Simulation summary

PBEsol run on Q³ α-cristobalite SiO2(101) surface (4.9 SiOH nm⁻²), band of the symmetric C-H stretch of CH3 bonded to C (2 modes per cell) at the reacting site after the step O-H* + Ru(EtCp)(dmpd) → O-Ru(dmpd)* + EtCpH (dmpd = 2,4-dimethylpentadienyl), 1.6 nm² per periodic cell (remark: such values missed their lab check in r2SCAN+rVV10; the product may have lower forms) finished: ω_harm (intensity-weighted mean) = 2945 cm^-1
rev-vdW-DF2 run on saturated AlN(10-10) with one Al–NH2 bond per topmost Al and one N–H bond per topmost N, band of the Al-N stretch of NH2 bonded to Al (mixed with the motion of the slab's own bonds; 5 modes per cell) at the reacting site before the step N-H* + N-Hf(NH2)3* → (N)2Hf(NH2)2* + NH3 (earlier: HfCl4 binds at N-H and loses Cl as HCl, then NH3 replaces the grafted group's Cl with NH2, releasing HCl (three times)), 0.9 nm² per periodic cell finished: ω_harm (intensity-weighted mean) = 735 cm^-1
rev-vdW-DF2 run on bare ruthenium (0001) substrate, band of the in-plane vibration of H bonded to three Ru (2 modes per cell) at the reacting site after the step Et* → CH2=CH2* + H* (earlier: Et is adsorbed alone), 1.0 nm² per periodic cell (remark: such values missed their lab check in r2SCAN+rVV10; the product may have lower forms) finished: ω_harm (intensity-weighted mean) = 822 cm^-1
r²SCAN+rVV10 run on amorphous InGaZnO4 with a surface OH density of 6.9 nm⁻², loss peak (mostly the O-H stretch of hydrogen-bonded OH bonded to Ga and In) in the infrared difference spectrum (after less before, reacting groups only, field normal to the surface, 20 cm-1 line width) of the step O-MoO2Cl* + H2O → O-MoO2(OH)* + HCl (earlier: MoO2Cl2 binds at O-H and loses Cl as HCl), 1.2 nm² per periodic cell (remark: such values missed their lab check in r2SCAN+rVV10; one small patch, and a learned potential made the glass; the product may have lower forms) finished: harmonic normal-mode frequency = 3372 cm^-1
rev-vdW-DF2 run on amorphous Al2O3 with a surface OH density of 7.2 nm⁻², band of the O-H stretch of OH bonded to Al (the higher in wavenumber of 2 such; one mode per cell) at the reacting site before the step O-H* + HfCl4 → O-HfCl3* + HCl, 1.1 nm² per periodic cell (remark: such values missed their lab check in r2SCAN+rVV10; one small patch, and a learned potential made the glass; other bonds also changed, which the equation doesn't show) finished: harmonic normal-mode frequency = 3761 cm^-1
PBEsol run on bare iridium (111) substrate, band of the symmetric C-H stretch of CH2 bonded to C and Ir (mixed with the antisymmetric C-H stretch of CH3 bonded to C; one mode per cell) at the reacting site after the step ZnEt2 → ZnEt* + Et*, 1.0 nm² per periodic cell (remark: such values missed their lab check in r2SCAN+rVV10; the product may have lower forms) finished: harmonic normal-mode frequency = 2936 cm^-1
PBEsol run on bare molybdenum (110) substrate, band of the antisymmetric C-H stretch of CH3 bonded to Pt (2 modes per cell) at the reacting site after the step Pt(MeCp)Me3 → Pt(MeCp)Me2* + Me*, 1.1 nm² per periodic cell (remark: such values missed their lab check in r2SCAN+rVV10; other bonds also changed, which the equation doesn't show; the product may have lower forms) finished: ω_harm (intensity-weighted mean) = 3031 cm^-1
rev-vdW-DF2 run on HfO2(-111) (monoclinic, hydroxylated, terminal OH 2.3/nm², bridging OH 2.3/nm²), band of the symmetric Hf-O stretch of OH bonded to two Hf (one mode per cell) at the reacting site after the step O-H* + MoOCl4 → O-MoOCl3* + HCl, 1.3 nm² per periodic cell (remark: such values missed their lab check in r2SCAN+rVV10; other bonds also changed, which the equation doesn't show; the product may have lower forms; less sure, as it couples to atoms that were held) finished: harmonic normal-mode frequency = 495 cm^-1
PBEsol run on (0001) face of beta-Si3N4 carrying 6.0 NH2 sites and 6.0 NH sites per nm², band of the antisymmetric N-H stretch of NH2 bonded to Mo (mixed with the antisymmetric N-H stretch of weakly hydrogen-bonded NH2 bonded to Si; one mode per cell) at the reacting site after the step N-MoF5* + NH3 → N-MoF4(NH2)* + HF (earlier: MoF6 binds at N-H and loses F as HF; one surface proton had also moved), 1.5 nm² per periodic cell (remark: such values missed their lab check in r2SCAN+rVV10; the product may have lower forms) finished: harmonic normal-mode frequency = 3535 cm^-1
r²SCAN+rVV10 run on H/Si(100)-(2×1) at 1 ML coverage (one H on each dimerized Si), band of the symmetric stretch of H bonded to two B (the higher in wavenumber of 2 such; one mode per cell) at the reacting site after the step Si-H* + B2H6 → Si-B2H5* + H2, 1.2 nm² per periodic cell (remark: the product may have lower forms) finished: harmonic normal-mode frequency = 2156 cm^-1, harmonic frequency of the deuterated isotopologue (D replacing H) = 1533 cm^-1
PBEsol run on Ge(100)-(2×1), with one OH and one H on each dimer, and every OH on the same side of the row, band of the bend of OH bonded to Ge (mixed with the antisymmetric N-C stretch of CH3 bonded to N; rock of CH3 bonded to N; one mode per cell) at the reacting site after the step O-H* + Hf(NMe2)4 → O-Hf(NMe2)3* + HNMe2, 1.3 nm² cell (remark: another conformer than in r2SCAN+rVV10; the product may have lower forms) finished: harmonic normal-mode frequency = 1066 cm^-1
r²SCAN+rVV10 run on bare rhodium (111) substrate, band of the symmetric In-C stretch of CH3 bonded to In (one mode per cell) at the reacting site after the step InMe3 → InMe2* + Me*, 1.0 nm² per periodic cell (remark: such values missed their lab check in r2SCAN+rVV10; the product may have lower forms) finished: harmonic normal-mode frequency = 447 cm^-1, harmonic frequency of the deuterated isotopologue (D replacing H) = 410 cm^-1
HSE06 at r²SCAN's lattice run on C-type Sc2O3, H_i-Al_Sc, charge +1, C1 symmetry, local vibrational mode: the 2nd highest of 3, a bend or wag of H across its bond to O finished: mode frequency (harmonic) = 1078 cm^-1
r2SCAN run on hexagonal La2O3, H_i-Al_La, charge +1, C1 but nearly Cs symmetry, local vibrational mode: the highest of 7, mainly a stretch of O-H finished: mode frequency (harmonic) = 3580 cm^-1, harmonic LVM frequency ω after D-for-H substitution at the defect = 2605 cm^-1, harmonic vibrational frequency with ¹⁸O substituted for ¹⁶O at an O site 0.97 Å from the defect H atom = 3569 cm^-1
rev-vdW-DF2 run on GaN(10-10), with one NH2 on each top Ga and one H on each top N, band of the antisymmetric Si-C stretch of CH3 bonded to Si (mixed with the rock of CH3 bonded to Si; 2 modes per cell) at the reacting site after the step N-H* + SiMe3(NMe2) → N-SiMe3* + HNMe2, 1.0 nm² cell (remark: the product may have lower forms) finished: ω_harm (intensity-weighted mean) = 668 cm^-1
r2SCAN run on sphalerite ZnSe, N_Se-Cl_Se, charge 0, Cs symmetry, local vibrational mode: the 2nd highest of 4 finished: mode frequency (harmonic) = 545 cm^-1, vibrational wavenumber in the harmonic approximation using a cell with 64 sites and a single k point = 549 cm^-1, localised-mode wavenumber in the harmonic approximation for ¹⁵N rather than ¹⁴N on the defect's N site = 528 cm^-1
r²SCAN+rVV10 run on hydroxylated cubic bixbyite In2O3(111) at a bridging OH coverage of 3.4 per nm², band of the antisymmetric Hf-Cl stretch of Cl bonded to Hf (mixed with the antisymmetric In-O stretch of OH bonded to three In; the lower in wavenumber of 2 such; one mode per cell) at the reacting site after the step O-H* + HfCl4 → O-HfCl3* + HCl, 1.8 nm² per periodic cell (remark: such values missed their lab check in r2SCAN+rVV10; the product may have lower forms; less sure, as it couples to atoms that were held) finished: harmonic normal-mode frequency = 301 cm^-1, harmonic frequency of the deuterated isotopologue (D replacing H) = 298 cm^-1
r2SCAN run on HfZrO4 (#7), V_O-C_O, polar orthorhombic phase, Hf and Zr in alternate (001) planes, charge +3, at a 3-fold site of O, C1 symmetry, local vibrational mode: the only one, mainly a stretch of O-C (remark: its lab check passed, but had no case like this) finished: mode frequency (harmonic) = 1018 cm^-1, harmonic frequency with ¹³C substituted for ¹²C at the defect C atom = 993 cm^-1, harmonic vibrational frequency with ¹⁸O substituted for ¹⁶O at an O site 1.41 Å from the defect C atom = 998 cm^-1
rev-vdW-DF2 run on otherwise hydrogen-covered (11-20) face of 4H-SiC, band of the Si-H stretch of SiH bonded to three C (the lower in wavenumber of 2 such; one mode per cell) beside the reacting site before the step SiH4(g) → SiH3* + H* (at two bonded surface atoms (bare Si and bare C)), 1.1 nm² per periodic cell finished: harmonic normal-mode frequency = 2072 cm^-1
rev-vdW-DF2 run on clean InP(110) slab, band of the antisymmetric deformation of CH3 bonded to Si (mixed with the antisymmetric deformation of CH3 bonded to N; 7 modes per cell) at the reacting site after the step SiMe3(NMe2) → SiMe3* + NMe2*, 1.5 nm² per periodic cell (remark: the product may have lower forms) finished: ω_harm (intensity-weighted mean) = 1395 cm^-1
r2SCAN run on 2H-MoS2 (P63/mmc), C on S's site next to Se on S's site, 2H polytype, at the measured lattice, charge 0, C3v symmetry, local vibrational mode: the 2nd highest of 3 finished: mode frequency (harmonic) = 594 cm^-1, harmonic frequency with ¹³C substituted for ¹²C at the defect C atom = 575 cm^-1
PBEsol at r²SCAN's lattice run on zinc blende GaAs, Si_Ga-Mg_Ga, charge 0, Cs symmetry, local vibrational mode: the highest of 6 finished: vibrational wavenumber in the harmonic approximation using a cell with 64 sites and a single k point = 386 cm^-1
rev-vdW-DF2 run on bare MgO(100), band of the C-H stretch of CH3 bonded to N (the highest in wavenumber of 3 such; 2 modes per cell) at the reacting site after the step SiMe3(NMe2) → SiMe3* + NMe2*, 1.4 nm² cell (remark: such values missed their lab check in r2SCAN+rVV10; the product may have lower forms) finished: ω_harm (intensity-weighted mean) = 2954 cm^-1
HSE06 at r²SCAN's lattice run on monoclinic Ga2O3, S_O-Mg_Ga, charge +3, at a 6-fold site of Ga and a 3-fold site of O, C1 symmetry, local vibrational mode: the 2nd highest of 2, mainly a stretch of O-S (remark: its lab check passed, but had no case like this; may lie within the host's longitudinal optical band) finished: mode frequency (harmonic) = 883 cm^-1